First-principles data

Compound, Space group, Case, Method, Remark, Result
Se₂Sn₃Te (100), "Immm, orthorhombic", slab thickness = 4.4 Å, PBE, -, γ_surf 0.12 J/m2
orthorhombic NiGe, Pnma, "(001) surface, 5.8 Å film", LDA, -, "near-Fermi-level density of states (DOS, window half-width ≈ 0.2 eV) 0.517 states/eV per atom"
molybdenite (MoS₂), "P6₃/mmc, hexagonal", "indium replacing molybdenum, +1% biaxial strain in the (0001) plane, 1/8 doping", PBE, doubtful, total magnetization of the cell 0.001 Bohr magnetons; maximum site-projected spin moment 0.000 Bohr magnetons
NbSe₄W, -, 2D form, GFN1-xTB (tight binding), doubtful: a reported test of magnetic order or of stability may not show what is said of it, computed band-gap energy 0.00 eV
B20 GeRu (001), "P2₁3, cubic", slab thickness = 9.7 Å, PBEsol, -, work function φ 4.67 eV
GaS₂SeTi₂ (100), "C2, monoclinic", slab thickness = 3.5 Å, MACE-MPA-0 (machine-learned potential), -, γ_surf 0.40 J/m2
ScBiSb2Te6, Pm, "sheet, 1 layer", LDA, doubtful, electron effective mass 0.26 m₀
Si (001), "Ia3̄, cubic", "d_slab = 13.3 Å, hydrogen termination", LAK, doubtful: it includes the strain energy of another functional's geometry, E_surf with the bulk solid and H₂ molecules as reference states -0.146 J/m2
Ge₄Si₃Sn, "P4̄3m, cubic", "magnesium replacing tin, 1 of 4 replaced", PBEsol, doubtful, total magnetization of the cell 0.887 Bohr magnetons; maximum site-projected spin moment 0.059 Bohr magnetons
Mg₄O₇Zn₃, "C2/m, monoclinic", "neutral zinc vacancy (site 2 of 2), vs. pure elements, 56 atoms/cell", BLYP+D3, doubtful: it includes the strain energy of another functional's geometry, formation enthalpy 4.80 eV
Hg₃Li (0001), "P6₃/mmc, hexagonal", slab thickness = 4.8 Å, PBE, doubtful, γ_surf 0.33 J/m2
4H-Ge (0001), -, "d_slab = 13.4 Å, hydrogen termination", HSEsol, -, computed band-gap energy 0.91 eV